Simulation summary

crystal, system, method, remark, result
clean β-Si₃N₄(0001) surface, "F atom (in F3W; bonded to W, and to Si of the surface) of the adsorbed product of the step WF5* → WF4* + F* (earlier: WF6 dissociates at its bond to F), coverage 0.67 per nm²", PBEsol ΔSCF on r²SCAN+rVV10 geometries, "not checked against measurements; the surface is metastable, as it has a lower form; the product may have lower forms", F 1s XPS chemical shift referenced to the F atom bonded to W in the free WF₆ molecule -1.20 eV
fluorinated monoclinic HfO₂(001) surface with 7.6 bridging F atoms per nm², "F atom (bonded to Mo, and to Hf of the surface; one of 3 alike) of intact adsorbed MoF6, coverage 0.95 per nm²", HSE06 ΔSCF on r²SCAN+rVV10 geometries, "not checked against measurements; one of several forms of this termination; the surface is metastable, as it has a lower form; partly dissociated, with a bond stretched by over 18%; at best metastable, as a reacted form is lower", F 1s XPS chemical shift referenced to the F atom bonded to Mo in the free MoF₆ molecule -2.09 eV
GaN, "complex of a F-for-N substitution and a Mg-for-Ga substitution, charge -1, atom: F with 2 Ga at 1.90 to 2.20 Å and 1 Mg at 1.91 Å, part of the defect", PBEsol ΔSCF on r²SCAN geometries, "such values missed their lab check, which had only other elements", ΔE_B(F 1s) relative to F_N (q = +2) -2.12 eV
"SiO₂(101) (α-cristobalite, single SiOH: 4.9 nm⁻²)", "F atom (bonded to Si of the surface) of adsorbed atomic F, coverage 0.61 per nm²", HSE06 ΔSCF on r²SCAN+rVV10 geometries, "not checked against measurements; at best metastable, as a reacted form is lower; a bond of the surface opens", F 1s XPS chemical shift referenced to the F atom bonded to H in the free HF molecule -2.05 eV
"bare Si0.5Ge0.5(100), with buckled dimers (p(2×2))", "F atom (bonded to C; one of 6 alike) of intact adsorbed hexafluoroacetylacetone (enol), coverage 0.82 per nm²", r²SCAN ΔSCF on r²SCAN+rVV10 geometries, not checked against measurements; one random arrangement of the alloy, "core-level F 1s binding-energy shift relative to F bonded to C in gaseous Hhfac, a mean over 6 such atoms -1.56 eV; initial-state part of the F 1s shift (relative to F bonded to C in gaseous Hhfac, a mean over 6 such atoms) -0.34 eV; final-state (screening) part of the F 1s shift (relative to F bonded to C in gaseous Hhfac, a mean over 6 such atoms) -1.22 eV"